amorphous SiO2 with 4.1 OH per nm², acetic acid adsorbed, 1.45 nm² cell | rev-vdW-DF2//r2SCAN+rVV10 (remark: not checked against measurements; one patch of a glass that a learned potential made; the slab has a lower form) | non-dissociative adsorption energy (negative if bound): -1.05 eV
gas-phase abstraction Ni(EtCp)2 + H → Ni(cyclo[C(CHCH3)CHCHCHCH])(EtCp) + H2 | PW6B95-D3(BJ)//ωB97X-D3(BJ) (remark: the same calculation in ωB97M-V missed its lab check on activation energies) | ΔH‡(298 K) relative to separated reactants on the doublet surface: 55.4 kJ/mol
C diffusing outward at the Rh(100) surface, C areal density 1.7 nm⁻², from the energetically preferred site 2.15–4.3 Å below the surface to that in the top 2.15 Å | BEEF-vdW + harmonic transition-state theory on rescaled rev-vdW-DF2 geometries and vibrations | log₁₀[k(200 °C)/s⁻¹]: -3.7 | log₁₀[k(300 °C)/s⁻¹]: -0.8 | log₁₀[k(400 °C)/s⁻¹]: 1.3
amorphous InGaZnO4 with an O vacancy, quenched at a rate of 270 K/ps, N = 168 atoms, sample 8 | HSE06 + transition-state theory with r2SCAN prefactors (remark: a learned potential made the glass; not checked against measurements; corrected for the glass's own relaxation) | log10 of the defect diffusion coefficient in cm²/s at 100 °C, with the Fermi level at the CBM and trapping at charge 0: -19.4 | log10 of the defect diffusion coefficient in cm²/s at 200 °C, with the Fermi level at the CBM and trapping at charge 0: -15.7 | log10 of the defect diffusion coefficient in cm²/s at 300 °C, with the Fermi level at the CBM and trapping at charge 0: -13.3 | log10 of the defect diffusion coefficient in cm²/s at 400 °C, with the Fermi level at the CBM and trapping at charge 0: -11.6
isolated neutral Sr–Sb diatomic system, zero of energy at infinitely separated atoms, lowest electronic state obtained | scalar-relativistic CCSD(T) (remark: not checked against measurements) | E_int at R = 1.5 Å: 38.28 eV | E_int at R = 1.6 Å: 26.76 eV | E_int at R = 1.8 Å: 13.25 eV | E_int at R = 2 Å: 6.515 eV | E_int at R = 2.2 Å: 2.938 eV | E_int at R = 2.4 Å: 1.161 eV
homogeneous gas reaction in which MoF6 and SiCl4 swap ligands to yield MoClF5 and SiCl3F | transition-state theory with Eckart tunneling on PBE0-D3(BJ)//ωB97X-D3(BJ) (remark: not checked against measurements) | common logarithm of the high-pressure limiting rate coefficient in cm³ molecule⁻¹ s⁻¹ at 100 °C: -32.0 | common logarithm of the high-pressure limiting rate coefficient in cm³ molecule⁻¹ s⁻¹ at 200 °C: -28.4 | common logarithm of the high-pressure limiting rate coefficient in cm³ molecule⁻¹ s⁻¹ at 300 °C: -25.9 | common logarithm of the high-pressure limiting rate coefficient in cm³ molecule⁻¹ s⁻¹ at 400 °C: -24.2
the reaction Ru(C2H4)F4* → RuF4* + C2H4* on Al-terminated RuAl(100) | rev-vdW-DF2 (remark: this method puts whole depositions too far uphill) | reaction energy for separately adsorbed reactants and products: 0.26 eV
H on O's site in a stack of monoclinic HfO2(010) between TiN(001) electrodes with 7.5 more O per nm², 2.0 Å from the electrode's outer plane at interface 1, at a site bonded to 1 Hf + 1 Ti, 9.4×10¹³ per cm² | HSE06 hybrid DFT (remark: one site in one model; the defect moves or rebonds away from this site; includes a wider rearrangement of the stack; not checked against measurements) | E_f at the electrode's E_F (H2 and O2 molecule references): 1.88 eV
β-Ga2O3 (C2/m, no. 12), nitrogen–hydrogen complex (N_O–H_i), ground-state configuration in each charge state | HSE06 hybrid DFT (remark: the pair may not be bound; a charge isn't stable at this strain; not checked against measurements) | Fermi level above E_V at which the stable charge state changes between +2 and 0, with -2% biaxial strain in the (001) plane: 0.965 eV
gas-phase reaction Ti(OH)3 → Ti(OH)2 + OH | a collision-limit estimate on ωB97M-V//PBE0-D3(BJ) (remark: not checked against measurements) | log10 of the upper limit to the high-pressure-limit rate constant (s⁻¹) at 200 °C: -37.2 | log10 of the upper limit to the high-pressure-limit rate constant (s⁻¹) at 300 °C: -27.8 | log10 of the upper limit to the high-pressure-limit rate constant (s⁻¹) at 400 °C: -21.3
the aqueous cleavage of the Si-Ge bond of SiH2(GeH3)-GeH3 (a cluster model of SiGe) by H3PO4, 3 further explicit waters, etchant at 1 mol/L, direct path with no adduct | ωB97M-V/SMD//B3LYP-D4 (remark: this method missed its lab check; ωB97M-V's barriers for Ge and SiGe are far above those from measured etch rates) | effective activation Gibbs energy at 25 °C (maximum rise above the lowest preceding minimum, reactants included): 114.2 kJ/mol | log10 of the Eyring rate constant per bond (s⁻¹) at 25 °C and 1 M etchant: -7.2 | log10 of the dilute-limit bimolecular TST rate constant per bond in M⁻¹ s⁻¹ at 25 °C: -7.2
bare α-Al2O3(0001), C atom (bonded to N and 2 C; C-N 1.35 Å, C-C 1.40 to 1.41 Å) of intact adsorbed benzotriazole, coverage 0.73 per nm² | r2SCAN ΔSCF on r2SCAN+rVV10 geometries (remark: not checked against measurements) | core-level C 1s binding-energy shift (relative to C bonded to N and 2 C in gaseous benzotriazole, 1.36, 1.39 and 1.41 Å from its heavy neighbours): -0.49 eV | initial-state part of the C 1s shift (relative to C bonded to N and 2 C in gaseous benzotriazole, 1.36, 1.39 and 1.41 Å from its heavy neighbours): 0.33 eV | final-state (screening) part of the C 1s shift (relative to C bonded to N and 2 C in gaseous benzotriazole, 1.36, 1.39 and 1.41 Å from its heavy neighbours): -0.82 eV